{"formula": "Mg-doped (11-22)[1-100] symmetric tilt grain boundary in hcp Ru", "case": "1.06 solute atoms per nm²", "xc": "r²SCAN", "remark": "this method missed its lab check", "most negative segregation energy among the sites, from the most stable site in bulk Ru (negative = attractive) [eV]": -0.48}